Calculated properties

We ran r2SCAN+rVV10 on tricarbonyl(trimethylenemethane)ruthenium adsorbed on a full inhibitor layer of 1,2-ethanedithiol (bound by ethanedithiol → C2H5S2* + ½ H2; 3.4 per nm²), less one molecule per cell, on clean (100)-oriented TiN surface (1.78 nm² cell) (remark: the reference layer relaxed to a lower form) and found that its closest O···Ti contact, O of the molecule to Ti of the surface is 2.29 angstrom, its Δz of the precursor's Ru from the undisturbed layer's top heavy atom, positive above it is 1.4 angstrom and its net charge of the adsorbed molecule by Bader charge analysis is -0.08 e.